Computed values

Crystal; Symmetry; System; Functional; Remark; Result
CaRb2H2Cl2; #123; -; LDA; doubtful; direction-averaged hole mass m_h (harmonic mean) 1.808 m₀
ordered Mg0.2Zn0.8O; #119; -; LDA; -; conduction-band effective mass 0.19 m₀
lanthanum bismuth iron oxide (LaBiFe2O6); #155; spins alternating (0001) planes; PBEsol; doubtful; energy difference E − E(FM start) 32.91 meV per Fe atom
ReNbS2Se2; #156; -; PBE+D3(BJ); -; "D(E) averaged from about 0.2 eV below to about 0.2 eV above E_F 0.742 states/eV per atom; spin polarisation in the vicinity of the Fermi level 8.51 %; largest local spin magnetic moment μ_spin 0.176 μB"
Ga3PAsSb; #156; on the lattice of In3PAsSb; PET-OMat-S (machine-learned potential); -; lowest zone-centre optic mode frequency (negative when imaginary) 48.21 cm-1
ordered PbZr0.5Hf0.5O3; #99; -; PBEsol; -; E_f -2.58 eV per atom
Hf2ZrTiO8; Cmmm; -; LAK; -; theoretical band gap 3.15 eV
LaCuAsCl; R3m; -; PBEsol0; -; theoretical minimum direct band gap 3.498 eV